DFT results

Crystal & Symmetry & Functional & Mean separation ⟨d⟩ between cobalt and its 8 closest neighbors [Å] \\
\hline
Zr$_3$Co$_2$RhCu$_3$Si$_6$ & #22 & DFT (r2SCAN) & 2.462 \\